Compound  Symmetry  System  Method  Remark  Result
Ru  P63/mmc  in compression along [2-1-10], other stresses relaxed  DFT-r2SCAN  -  length of the most stretched Ru–Ru bond at 10% compressive strain 2.644 Å; length of the most stretched Ru–Ru bond at 12% compressive strain 2.655 Å
cubic Ru-Al compound RuAl  Pm-3m, #221  under (110)[1-11] shear, all other stress components relaxed  DFT-r2SCAN  past the first instability in r2SCAN  d(Ru–Ru) (most elongated Ru–Ru bond, shear strain γ = 21%) 3.315 Å; d(Ru–Ru) (most elongated Ru–Ru bond, shear strain γ = 24.5%) 3.373 Å; d(Ru–Ru) (most elongated Ru–Ru bond, shear strain γ = 28%) 3.435 Å